DFT results

Compound  Space group  System  Functional  Remark  Result
CoIrTi6  I4/mmm, No. 139  (100)-oriented surface, 8.5 Å thin film  r²SCAN  doubtful  density of states within about 0.2 eV of the Fermi level 0.867 states/eV per atom; spin polarisation near the Fermi level 11.34 %; largest spin moment on one atom 1.464 μB
Al3Ga3N5P  Pm, No. 6  neutral N vacancy (V_N) (site 4 of 5), 24-atom simulation cell, with respect to the elemental phases  r²SCAN+rVV10  -  formation energy 3.59 eV
D024 Pt3Zr  -  (0001)-oriented surface, 16.2 Å thin film  HSE06  -  calculated band gap 0.00 eV
PtNiRh6  Cmmm, No. 65  -  HSEsol  doubtful  volume 13.3 Å³/atom
In2Ti6O  Fm-3m, No. 225  (111)-oriented surface, 9.5 Å thin film  r²SCAN+rVV10  -  calculated band gap 0.00 eV
Mg2Si  Fm-3m, No. 225  Mg-site W (W_Mg), on 1 of 32 sublattice sites  r²SCAN  doubtful: the moment doesn't fit the electron count, so bands are partly filled on this k-mesh  net spin moment of the cell 3.783 μB; largest spin moment on one atom 1.619 μB
TiV3  P4/nmm  (100) surface, 8.9 Å film  BEEF-vdW  -  work function 3.73 eV
rhombohedral perovskite AlBiO3  -  Al-site Cr (Cr_Al), on 1 of 8 sublattice sites  r²SCANh  -  calculated widest gap near the Fermi level 3.623 eV; calculated gap between filled and empty levels 3.623 eV; net spin moment of the cell 3 μB; largest spin moment on one atom 2.541 μB
L12-ordered Pt3Cr  -  (311)-oriented surface, 5.8 Å thin film  vdW-DF-cx  -  work function 4.98 eV
ZrTa3C4  I4/mmm  neutral Zr-on-Ta antisite (site 2 of 2), 40-atom cell  r²SCAN  -  mean outward shift of the defect site's first shell of neighbours 0.047 Å; largest shift of a host atom 0.051 Å
ordered Sr0.7Ca0.3  P-1, No. 2  (001)-oriented surface, 10.2 Å thin film  HSE06  doubtful: it includes the strain energy of another functional's geometry  surface energy 0.45 J/m2
Hg2Yb  P6/mmm, No. 191  -  HSE06  -  density of states within about 0.4 eV of the Fermi level 0.378 states/eV per atom
Au2SrSiSe4  I222, No. 23  (100)-oriented surface, 6.6 Å thin film  r²SCAN+D4  -  ionization potential 5.86 eV
Sn6Ru4Y  I-42m, No. 121  Sn-site Si (Si_Sn) (site 1 of 2), on 1 of 18 sublattice sites  r²SCAN  -  density of states within about 0.4 eV of the Fermi level 0.532 states/eV per atom
Hf2Nb2S5Te3  Pm  -  r²SCAN+rVV10  -  density of states within about 0.4 eV of the Fermi level 0.477 states/eV per atom
RhIrSrO6  P312, No. 149  -  PBEsol+SOC  -  magnetic moment 0.01 μB/atom
Pd9Ni2Te  P4/mmm  neutral Pd vacancy (site 4 of 4), 24-atom cell, from the pure elements  MACE-MPA-0 (machine-learned potential)  -  formation energy 0.73 eV
AlB2-type MoB2  -  (11-20)-oriented surface, 6.0 Å thin film  PBEsol  -  work function 5.36 eV
La2Se2HF  P-6m2, No. 187  La-site Sc (Sc_La) (next to 3 H), on 1 of 8 sublattice sites  HSE06  -  calculated widest gap near the Fermi level 2.348 eV; calculated gap between filled and empty levels 2.348 eV
SnPd2Sc2  P4/mbm, No. 127  (100)-oriented surface, 3.7 Å thin film  r²SCAN  -  work function 4.06 eV
InCoSc3  P63/mmc, No. 194  -  PBEsol+DMFT  -  calculated band gap 0.00 eV
NiIr2  I4/mmm, No. 139  (001)-oriented surface, 21.6 Å thin film  PET-OMat-S (machine-learned potential)  -  surface energy 2.88 J/m2
SnSc2As  R-3m, No. 166  Sc-site Ti (Ti_Sc), on 1 of 14 sublattice sites  r²SCAN  -  density of states within about 0.4 eV of the Fermi level 0.406 states/eV per atom
Mo3ZrC2N2  C2/m, No. 12  (010)-oriented surface, 7.4 Å thin film  PBEsol  -  density of states within about 0.2 eV of the Fermi level 0.525 states/eV per atom